{"compound": "InGaS3", "space_group": "R3m", "system": "start: HSE06", "method": "G0W0 from HSE06 (with r2SCAN's spin-orbit coupling added)", "min. Eg^dir (G0W0+SOC, HSE06 start) [eV]": 2.46, "G0W0+SOC offset of the lowest direct gap above the band gap (HSE06 starting point) [eV]": 0.02}
{"compound": "HgAsO₃", "space_group": "P3̄1m", "system": "start: HSE06", "method": "G0W0 from HSE06 (with r2SCAN's spin-orbit coupling added)", "min. Eg^dir (G0W0+SOC, HSE06 start) [eV]": 3.98, "G0W0+SOC offset of the lowest direct gap above the band gap (HSE06 starting point) [eV]": 0.23}
{"compound": "NaSbTe2", "space_group": "Cc", "system": "start: HSE06", "method": "G0W0 from HSE06 (with r2SCAN's spin-orbit coupling added)", "min. Eg^dir (G0W0+SOC, HSE06 start) [eV]": 1.16, "G0W0+SOC offset of the lowest direct gap above the band gap (HSE06 starting point) [eV]": 0.11}